Task: estimate the PBEsol result for ZrO2:La (monoclinic P21/c, 12.5 cat.% La, compensating V_O at 3.12% of O sites, dopants sequentially filling adjacent cation planes ⊥ polar-phase c axis) (fully relaxed Zr28La4O62 supercell) (remark: not checked against measurements).
Answer: ε∞ (mean) 5.22